First-principles data

According to GGA-PBE, a Bi dopant on a Te site (site 3 of 4) in trigonal ordered W₀.₅Mo₀.₅Te₂ [#164] (1 in 24) (remark: doubtful: it includes the strain energy of another functional's geometry) has a substitution energy of 1.48 eV.
According to r²SCAN, the (100) surface of tetragonal As1 In3 Sb2 [#119] (9.0 Å film) has a mean distance to the nearest neighbour of 2.734 Å, a distance between the film's outermost nuclei of 7.507 Å and a shortest distance between two atoms of 2.616 Å.
At the GGA-PBEsol level, the (100) surface of LaRhGe3 [I4mm] (8.8 Å film) shows a work function of 4.13 eV.
At the GGA-PBEsol level, the (0001) surface of hexagonal diamond Si (15.9 Å film, hydrogen-capped) shows an ionization energy of 4.36 eV.